DFT results

Compound	Space group	System	Functional	Remark	Result
hydroxylated m-HfO2(-111) with terminal and bridging OH coverages of 2.3 and 2.3 nm⁻²	-	N atom (in C4H13HfN2; bonded to 2 C and Hf) of the adsorbed product of the step O-Hf(NMe2)3* → O-HfH(NMe2)2* + MeN=CH2 (earlier: Hf(NMe2)4 binds at O-H and loses NMe2 as HNMe2), at a coverage of 0.76/nm²	r2SCAN on r2SCAN+rVV10 geometries	the product may have lower forms	Bader charge of N (ground state) -1.32 e; Bader charge of N (with the core hole, counting its charge) -1.21 e; adsorbate's gain of Bader electrons with the core hole (which overstates the charge transfer) 0.22
β-Si3N4	P63/m	hydrogen–carbon complex (H(i)–C(N)), charge state 0, at the N site coordinated by 3 Si at 1.73–1.74 Å	DFT (r2SCAN)	-	Bader charge of N (mean over 3 atoms 3.3 Å from the defect's centre) -2.31 e; Bader charge of N (one atom 3.5 Å from the defect's centre) -2.31 e; Bader charge of N (mean over 2 atoms 3.9 Å from the defect's centre) -2.31 e
hydrogen-passivated Si(100)-2×1 surface with a single H on every dimer atom	-	N atom (in C9H24HfN3; bonded to 2 C and Hf; one of 3 alike) of the adsorbed product of the step Si-H* + Hf(NEtMe)4 → Si-Hf(NEtMe)3* + HNEtMe, at a coverage of 0.85/nm²	r2SCAN on r2SCAN+rVV10 geometries	the product may have lower forms	Bader charge of N (ground state) -1.29 e; Bader charge of N (with the core hole, counting its charge) -1.20 e; adsorbate's gain of Bader electrons with the core hole (which overstates the charge transfer) 0.20; range of the initial-state N 1s shifts over the like atoms (highest less lowest) 0.07 eV
clean (010) face of orthorhombic NiSi (Pnma, shortest axis b)	-	N atom (in C6H18N3Si; bonded to 2 C and Si; N-C 1.45 Å, N-Si 1.72 Å) of reacted SiH(NMe2)3 (split into C6H18N3Si (on Si) and H (on Ni)), at a coverage of 0.89/nm²	r2SCAN on r2SCAN+rVV10 geometries	the thin slab distorts; the surface is metastable, as it has a lower form; other products may be lower; the hole is probably overscreened in this small cell	Bader charge of N (with the core hole, counting its charge) -1.32 e; adsorbate's gain of Bader electrons with the core hole (which overstates the charge transfer) 0.63
clean c-TaN(100) with a distorted structure	-	surface N atom (bonded to Ta, and to C of the adsorbate; 1.6 Å above the adsorbate-free surface's top heavy atom) beside reacted CO (turned into CNO (with N from the slab, on Ta)), at a coverage of 0.65/nm²	r2SCAN on r2SCAN+rVV10 geometries	the thin slab distorts; the surface is metastable, as it has a lower form; includes a rearrangement of the slab; other products may be lower	Bader charge of N (ground state) -1.38 e; Bader charge of N (with the core hole, counting its charge) -1.19 e
wurtzite AlN	-	nitrogen–germanium complex (N(i)–Ge(Al)), net charge -2 e	DFT (r2SCAN)	-	Bader charge of N (one atom 0.9 Å from the defect's centre) -2.05 e; Bader charge of N (mean over 2 atoms 2.1 Å from the defect's centre) -2.16 e; Bader charge of Al (mean over 2 atoms 2.3 Å from the defect's centre) 2.43 e; Bader charge of Al (mean over 2 atoms 2.5 Å from the defect's centre) 2.43 e; Bader charge of N (one atom 2.6 Å from the defect's centre) -2.37 e; Bader charge of N (one atom 2.7 Å from the defect's centre) -2.14 e
OH-terminated amorphous SiO2 (4.1 OH nm⁻²)	-	N atom (in C11H24N3Zr; bonded to H, 2 C and Zr; donating an H bond to O) of reacted ZrCp(NMe2)3 (turned into C11H24N3Zr (with H from the slab, on O)), at a coverage of 0.69/nm²	r2SCAN on r2SCAN+rVV10 geometries	one small patch, and a learned potential made the glass; the surface is metastable, as it has a lower form; other products may be lower	Bader charge of N (ground state) -1.19 e; Bader charge of N (with the core hole, counting its charge) -1.21 e; adsorbate's gain of Bader electrons with the core hole (which overstates the charge transfer) 0.05
clean Ir(111)	-	N atom (in H3NSi3; bonded to 3 Si, and to Ir of the surface) of reacted trisilylamine (split into H3NSi3 (on Ir) and 6 × H (on Ir)), at a coverage of 0.98/nm²	r2SCAN on r2SCAN+rVV10 geometries	other products may be lower	Bader charge of N (ground state) -2.09 e; Bader charge of N (with the core hole, counting its charge) -1.69 e; adsorbate's gain of Bader electrons with the core hole (which overstates the charge transfer) 1.00
c-BN	-	nitrogen on the boron site, net charge +2 e	DFT (r2SCAN)	-	Bader charge of N (one atom 0.0 Å from the defect's centre) 0.09 e; Bader charge of N (mean over 4 atoms 1.5 Å from the defect's centre) -1.34 e; Bader charge of B (mean over 11 atoms 2.6 Å from the defect's centre) 2.20 e
Ti	P63/mmc	N migration by the interstitial mechanism, at the highest saddle for diffusion along [001], N next to 5 Ti	DFT (r2SCAN)	-	Bader charge of N -1.78 e; Bader volume of N 12.3 Å³
clean CoSi2(111) surface with Si–Co–Si trilayer termination	-	N atom (in C8H21N2Si; bonded to 2 C and Si, and to Si of the surface; one of 2 alike) of reacted SiH2(NEt2)2 (split into C8H21N2Si (on Co and Si) and H (on Co)), at a coverage of 0.91/nm²	r2SCAN on r2SCAN+rVV10 geometries	other products may be lower	Bader charge of N (ground state) -1.58 e; Bader charge of N (with the core hole, counting its charge) -1.36 e; adsorbate's gain of Bader electrons with the core hole (which overstates the charge transfer) 0.57
Mo(110)-(2×1)-O (θ = 1/2, 3-fold hollow sites)	-	N atom (bonded to 2 H and N, and to Mo of the surface; one of 2 alike) of intact adsorbed N2H4, at a coverage of 0.89/nm²	r2SCAN on r2SCAN+rVV10 geometries	-	Bader charge of N (ground state) -0.86 e; Bader charge of N (with the core hole, counting its charge) -0.99 e; adsorbate's gain of Bader electrons with the core hole (which overstates the charge transfer) 0.54; range of the initial-state N 1s shifts over the like atoms (highest less lowest) 0.22 eV
GaN(10-10), with one NH2 on each top Ga and one H on each top N	-	surface N atom (bonded to H and Ga, and to Hf of the adsorbate; accepting an H bond from N, donating an H bond to N; level with the adsorbate-free surface's top heavy atom) beside the adsorbed product of the step N-H* + HfCl4 → N-HfCl3* + HCl, coverage 1.01 per nm²	r2SCAN on r2SCAN+rVV10 geometries	the product may have lower forms	Bader charge of N (ground state) -1.53 e; Bader charge of N (with the core hole, counting its charge) -1.32 e
bare (100) face of TiN	-	surface N atom (bonded to 5 Ti, and to Si of the adsorbate; 0.2 Å above the adsorbate-free surface's top heavy atom) beside reacted SiMe3Cl (split into C3H9Si (on N and Ti) and Cl (on Ti)), at a coverage of 0.86/nm²	r2SCAN on r2SCAN+rVV10 geometries	other products may be lower	Bader charge of N (ground state) -2.09 e; Bader charge of N (with the core hole, counting its charge) -1.67 e
TiN(001)/amorphous HfO2/TiN(001) with an excess of 5.2 O atoms nm⁻²	-	N atom (bonded to 5 Ti at 2.06 to 2.13 Å; 2.2 Å into the electrode from the electrode's outer plane) in a stack	DFT (r2SCAN)	one small model of the interface; the stack has a lower, rebuilt form	Bader charge of N (ground state) -1.74 e
Rh	Fm-3m	N at a vacancy trap site, N in 5-fold Rh coordination	DFT (r2SCAN)	-	Bader charge of N -0.83 e; Bader volume of N 8.1 Å³
bare C54-TiSi2(001)	-	N atom (in C8H24N4Ta; bonded to 2 C and Ta; N-C 1.44 to 1.45 Å, N-Ta 2.03 Å) of reacted Ta(NMe2)5 (split into C8H24N4Ta (on Si and Ti) and C2H6N (on Ti)), coverage 0.64 per nm²	r2SCAN on r2SCAN+rVV10 geometries	the thin slab distorts; the surface is metastable, as it has a lower form; other products may be lower	Bader charge of N (ground state) -1.26 e; Bader charge of N (with the core hole, counting its charge) -1.18 e; adsorbate's gain of Bader electrons with the core hole (which overstates the charge transfer) 0.77
clean Cu(100)	-	N atom (bonded to 2 C, and to Cu of the surface) of intact adsorbed pyridine, at a coverage of 0.99/nm²	r2SCAN on r2SCAN+rVV10 geometries	-	Bader charge of N (ground state) -1.25 e; Bader charge of N (with the core hole, counting its charge) -1.23 e; adsorbate's gain of Bader electrons with the core hole (which overstates the charge transfer) 0.94
Si2N2O	Cmc21	F on O's site next to P on Si's site, charge 0	DFT (r2SCAN)	-	Bader charge of N (one atom 1.7 Å from the defect's centre) -2.21 e; Bader charge of N (mean over 2 atoms 1.8 Å from the defect's centre) -2.21 e; Bader charge of Si (one atom 2.8 Å from the defect's centre) 3.13 e; Bader charge of Si (one atom 2.9 Å from the defect's centre) 3.13 e; Bader charge of Si (one atom 3.0 Å from the defect's centre) 3.12 e; Bader charge of Si (mean over 2 atoms 3.1 Å from the defect's centre) 3.12 e
O(2×2)/Ru(0001) surface with hcp-site O at 1/4 ML coverage	-	N atom (bonded to 2 C and Si) of intact adsorbed SiMe3(NEt2), at a coverage of 0.99/nm²	r2SCAN on r2SCAN+rVV10 geometries	-	Bader charge of N (ground state) -1.52 e
monoclinic HfO2(010) between W(110) electrodes with 5.6 more O per nm²	-	added N atom (bonded to 2 W at 1.97 to 2.14 Å and 2 Hf at 2.08 to 2.26 Å; 1.7 Å into the monoclinic HfO2(010) from the electrode's outer plane) at interstitial N (1.7 Å into the monoclinic HfO2(010) from the electrode's outer plane) in a stack	DFT (r2SCAN)	one small model of the interface; atoms move off their sites	Bader charge of N (ground state) -1.55 e; gain of electrons on the atom with a core hole (in the bands within about 1 eV of the Fermi level) -0.01
an extra N atom in amorphous WN	-	in one cell, at the most stable site, with nearby atoms W 2.00, W 2.09, W 2.17, W 2.23, W 2.33 Å away	DFT (r2SCAN)	a learned potential made the glass	Bader charge of N -1.44 e; rough partial volume of N 3.1 Å³; largest displacement of a host atom (one of W) 0.74 Å
monoclinic ZrO2	-	hydrogen–nitrogen complex (H(i)–N(O)), charge +2, on the O site with 3 Zr at 2.05 to 2.16 Å, atom: N with 1 H at 1.02 Å, 1 O at 1.48 Å and 2 Zr at 2.18 to 2.30 Å, part of the defect	DFT (r2SCAN)	-	Bader charge of N (ground state) -0.84 e
amorphous Al2O3 with a surface fluorine density of 7.2 nm⁻²	-	N atom (bonded to 2 C, and to Al of the surface) of intact adsorbed pyridine, at a coverage of 0.90/nm²	r2SCAN on r2SCAN+rVV10 geometries	one small patch, and a learned potential made the glass; the surface is metastable, as it has a lower form	Bader charge of N (ground state) -1.47 e; Bader charge of N (with the core hole, counting its charge) -1.27 e; adsorbate's gain of Bader electrons with the core hole (which overstates the charge transfer) 0.10
IrSi	Pnma	nitrogen diffusing interstitially, highest-lying saddle-point configuration for nitrogen migration in the [010] direction, 2-fold coordinated by silicon	DFT (r2SCAN)	-	Bader charge of N -1.92 e; Bader volume of N 10.9 Å³